Calculated properties

[ωB97X-D3(BJ)] gaseous SiH(NH2)2⁻, singlet, anion of: diamidohydridosilicon: vibrational zero-point energy = 1.596 eV, harmonic frequency of the softest vibrational mode = 245 cm⁻¹, highest vibrational frequency in the harmonic approximation = 3611 cm⁻¹
[ωB97X-D3(BJ)] gaseous TiF4⁻, doublet, anion of: titanium tetrafluoride: vibrational zero-point energy = 0.199 eV, harmonic frequency of the softest vibrational mode = 119 cm⁻¹, highest vibrational frequency in the harmonic approximation = 625 cm⁻¹
[ωB97X-D3(BJ)] gaseous HBr⁻, doublet, in loosely held pieces, anion of: hydrogen bromide (remark: the ion is at best metastable): vibrational zero-point energy = 0.033 eV, ω_harm = 530 cm⁻¹
[ωB97X-D3(BJ)] gaseous MnO2F, name: fluorodioxomanganese (remark: a ground state's spin is unsure): vibrational zero-point energy = 0.228 eV
[ωB97X-D3(BJ)] gaseous Rh(allyl)(CO)3, name: (allyl)tricarbonylrhodium: vibrational zero-point energy = 2.613 eV
[ωB97X-D3(BJ)] gaseous HOCl, name: hypochlorous acid: vibrational zero-point energy = 0.366 eV
[ωB97X-D3(BJ)] gaseous NO2, name: nitrogen dioxide: vibrational zero-point energy = 0.247 eV
[ωB97X-D3(BJ)] gaseous Al(SH)3⁺, doublet, cation of: tris(sulfanyl)aluminium: vibrational zero-point energy = 0.795 eV, harmonic frequency of the softest vibrational mode = 105 cm⁻¹, highest vibrational frequency in the harmonic approximation = 2716 cm⁻¹
[ωB97X-D3(BJ)] gaseous AlH3(C2H4)⁺, doublet, rearranged, cation of: (ethylene)trihydridoaluminium: vibrational zero-point energy = 2.229 eV
[ωB97X-D3(BJ)] gaseous SnH3(NCO), name: trihydrido(isocyanato)tin: vibrational zero-point energy = 0.928 eV, harmonic frequency of the softest vibrational mode = 20 cm⁻¹, highest vibrational frequency in the harmonic approximation = 2345 cm⁻¹
[ωB97X-D3(BJ)] gaseous WSF4⁻, doublet, anion of: tetrafluorosulfidotungsten: vibrational zero-point energy = 0.271 eV, harmonic frequency of the softest vibrational mode = 91 cm⁻¹, highest vibrational frequency in the harmonic approximation = 638 cm⁻¹
[ωB97X-D3(BJ)] gaseous Hf(NHMe)(OMe)3⁻, doublet, anion of: trimethoxo(methylamido)hafnium (remark: the ion is at best metastable): vibrational zero-point energy = 4.790 eV
[ωB97X-D3(BJ)] gaseous HfCpH2⁻, singlet, anion of: (cyclopentadienyl)dihydridohafnium (remark: a ground state's spin is unsure): vibrational zero-point energy = 2.485 eV
[ωB97X-D3(BJ)] gaseous InBrI, name: bromoiodoindium: vibrational zero-point energy = 0.032 eV
[ωB97X-D3(BJ)] gaseous WF3Cl2⁺, singlet, cation of: dichlorotrifluorotungsten: vibrational zero-point energy = 0.291 eV, harmonic frequency of the softest vibrational mode = 83 cm⁻¹, highest vibrational frequency in the harmonic approximation = 794 cm⁻¹
[ωB97X-D3(BJ)] gaseous CFCl2I, name: dichlorofluoroiodomethane: vibrational zero-point energy = 0.289 eV, harmonic frequency of the softest vibrational mode = 182 cm⁻¹, highest vibrational frequency in the harmonic approximation = 1103 cm⁻¹